First-principles data

Zn9Cu2Sc3 (space group Immm, no. 71) was studied in r2SCAN meta-GGA, where its nearest neighbours (Zn–Zn) equals 2.46 Å, its nearest neighbours (Cu–Zn) equals 2.50 Å, its nearest neighbours (Sc–Cu) equals 2.77 Å and its nearest neighbours (Sc–Zn) equals 2.92 Å. Within r2SCAN meta-GGA, Ca2Au8Sn (space group C2/m) is found to have a nearest neighbours (Au–Au) of 2.75 Å, a nearest neighbours (Au–Sn) of 2.84 Å and a nearest neighbours (Ca–Au) of 3.03 Å. Within r²SCAN+rVV10, LaCaTlCl6 (space group P-31c, no. 163) is found to have a nearest neighbours (Ca–Cl) of 2.73 Å, a nearest neighbours (La–Cl) of 2.79 Å and a nearest neighbours (Tl–Cl) of 3.17 Å. Within r2SCAN meta-GGA, MnNi2Zn2 (space group C2/m) is found to have a nearest neighbours (Ni–Zn) of 2.50 Å, a nearest neighbours (Zn–Zn) of 2.50 Å and a nearest neighbours (Mn–Ni) of 2.52 Å. Within r2SCAN meta-GGA, InV2Ti2 (space group I4/mmm, no. 139) is found to have a nearest neighbours (V–V) of 2.66 Å, a nearest neighbours (Ti–V) of 2.72 Å and a nearest neighbours (Ti–In) of 2.95 Å. Within r2SCAN meta-GGA, GaFe3 (space group Immm, no. 71) is found to have a nearest neighbours (Fe–Fe) of 2.45 Å and a nearest neighbours (Fe–Ga) of 2.53 Å. Within r²SCAN+U, Cd(VO)2(PO4)2 (space group Fdd2) is found to have a nearest neighbours (P–O) of 1.53 Å, a nearest neighbours (V–O) of 1.63 Å and a nearest neighbours (Cd–O) of 2.31 Å. Within r2SCAN meta-GGA, Al5Pt2Mg (space group Immm, no. 71) is found to have a nearest neighbours (Pt–Al) of 2.45 Å and a nearest neighbours (Mg–Pt) of 2.88 Å. Within r²SCAN+rVV10, AgFr2Br5 (space group I4mm, no. 107) is found to have a nearest neighbours (Ag–Br) of 2.52 Å and a nearest neighbours (Fr–Br) of 3.74 Å. Within r2SCAN meta-GGA, TiSc3 (space group P63/mmc, no. 194) is found to have a nearest neighbours (Sc–Ti) of 3.13 Å. MnAsSe (space group Pmn21, no. 31) was studied in r2SCAN meta-GGA, where its nearest neighbours (As–Se) equals 2.43 Å and its nearest neighbours (Mn–As) equals 2.58 Å. Within r2SCAN meta-GGA, Zn2Cu3Sr3 (space group Cmcm, no. 63) is found to have a nearest neighbours (Cu–Cu) of 2.46 Å, a nearest neighbours (Cu–Zn) of 2.54 Å and a nearest neighbours (Sr–Cu) of 3.13 Å. Within r2SCAN meta-GGA, Pt2TmSi2 (space group I4/mmm, no. 139) is found to have a nearest neighbours (Si–Si) of 2.29 Å, a nearest neighbours (Pt–Si) of 2.44 Å and a nearest neighbours (Tm–Si) of 3.15 Å. GaIn6Zn (space group Amm2, no. 38) was studied in r2SCAN meta-GGA, where its nearest neighbours (Zn–Ga) equals 2.84 Å, its nearest neighbours (In–In) equals 3.07 Å, its nearest neighbours (In–Ga) equals 3.10 Å and its nearest neighbours (Zn–In) equals 3.14 Å. Within r2SCAN meta-GGA, YSc2 (space group Cm) is found to have a nearest neighbours (Y–Sc) of 3.33 Å and a nearest neighbours (Sc–Sc) of 3.34 Å. Within r2SCAN meta-GGA, Sn3Pt12Ti (space group P4/mmm, no. 123) is found to have a nearest neighbours (Pt–Pt) of 2.74 Å, a nearest neighbours (Ti–Pt) of 2.74 Å and a nearest neighbours (Pt–Sn) of 2.82 Å.